## TiZnBi (I4/mmm), +5.4% [110]/[001] shear strain
HSE06 results
DOS within ~0.2 eV of EF: 0.417 states/eV per atom
strain energy: 8.346 meV atom⁻¹
shear stress: 2.440 GPa

## La4BiAsSb2 (P2/m)
N12 results
DOS within ~0.2 eV of EF: 0.161 states/eV per atom

## Au2In (I4/mcm)
SevenNet-0 (machine-learned potential) results
formation energy per atom: -0.17 eV per atom

## D022-MgAl3
AM05 results
DOS within ~0.2 eV of EF: 0.386 states/eV per atom
mean magnitude of the group velocity on the Fermi surface: 12.17 10⁵ m/s

## dinickel silicide (Ni2Si) (Fm-3m)
r2SCAN results
formation energy per atom: -0.38 eV per atom
expt.: Ni2Si (anti-PbCl2 type, low-temperature form, Pnma): formation enthalpy = -132 kJ/mol (298 K)

## LaCuO2 (P6_3/mmc), +1% equibiaxial strain in (0001)
WC results
computed E_gap: 2.35 eV

## CdAu2Al (Cm)
HSE06 results
remark: doubtful: it includes the strain energy of another functional's geometry
formation energy per atom: -0.21 eV per atom

## Hg3ZnSe3Te (Pm)
HISS results
V/N: 28.6 Å3/atom

## Zr2Sn (I4/mmm), in the unit cell of Ta2Sn
HSE06 results
computed E_gap: 0.00 eV

## Na2SrPbCl6 (R3), +1.12% [11-20]/[1-100] shear strain
r2SCAN results
εs: 7.9

## ScTaN2O (Ima2)
HSE06 results
computed E_gap: 1.95 eV

## YNbS4 (P2/c)
HSE06 results
lowest zone-centre optic mode frequency (negative when imaginary): 84.17 1/cm

## NbIrZn (Cmcm)
HSE06 results
V/N: 15.7 Å3/atom

## Sr3CaS2O2 (Cmmm)
r2SCAN+D3(BJ)-ATM results
V/N: 21.9 Å3/atom

## Zn2STe (P-4m2), +0.8% strain applied along the [001] axis
Stillinger-Weber (force field) results
V/N: 24.3 Å3/atom

## Rb3Au2I (Immm)
MACE-MPA-0 (machine-learned potential) results
maximum phonon frequency at Γ (simulation cell): 92.51 1/cm

## gallium vanadate (GaVO4) (I-4), at 2 GPa
HSE06 results
computed E_gap: 5.07 eV

## TiIrCuAl (F-43m)
PBEsol results
DOS within ~0.2 eV of EF: 0.830 states/eV per atom
mean magnitude of the group velocity on the Fermi surface: 2.754 10⁵ m/s
G_Hill: 57.33 GPa
VRH-averaged elastic modulus E: 156.7 GPa
elastic constant C11: 223.4 GPa
elastic constant C12: 180.8 GPa

## Fe5Ge (P-3m1)
r2SCAN results
cell parameter a: 4.072 Å
unit cell dimension c: 5.005 Å
mass density: 8.128 g/cm³
nearest-neighbor distance averaged over all atoms: 2.474 Å

## Hf2ZrTi6CN2 (Cm)
r2SCAN results
mean interatomic distance between zirconium and its 2 nearest neighbouring atoms: 2.342 Å
mean interatomic distance between hafnium and its 2 nearest neighbouring atoms: 2.305 Å

## Ca2In2S5 (P-3m1)
vdW-DF2 results
bulk modulus B0: 34 GPa

## ZnCd2HgS3Se (Pm)
Stillinger-Weber (force field) results
vt (polycrystal): 2.433 km s⁻¹
Debye temperature from elastic constants: 278.7 K

## RbAlBrCl5 (P1)
vdW-DF3-opt1 results
remark: doubtful
average electron effective mass: 2.61 m_0

## RbKSe (F-43m)
HSE06 results
computed E_gap: 2.82 eV